Computed values

PBE0-D3(BJ)//ωB97X-D3(BJ) run on dissociative attachment process e + CHBr₃ → Br⁻ + CHBr₂ in the gas phase (remark: not checked against measurements) finished: thermochemical threshold at 0 K = -0.78 eV
B2GP-PLYP-D3(BJ)//ωB97X-D3(BJ) run on gas-phase dissociative electron attachment e⁻ + Cu(OEt) → Cu⁻ + OEt (remark: not checked against measurements; a structure keeps a stray imaginary mode) finished: thermochemical threshold at 0 K = 1.47 eV
ωB97M-V//ωB97X-D3(BJ) run on gas-phase ion-pair formation e⁻ + SiH3Ph → SiH2Ph⁺ + H⁻ + e⁻ (remark: not checked against measurements) finished: thermochemical threshold at 0 K = 9.77 eV
PBE0-D3(BJ)//ωB97X-D3(BJ) run on NiCl(PH₃)⁻ formation by electron attachment to gas-phase NiCl₂(PH₃) with loss of a neutral chlorine atom (remark: not checked against measurements; the double hybrid and the other functionals disagree) finished: thermochemical threshold at 0 K = 1.96 eV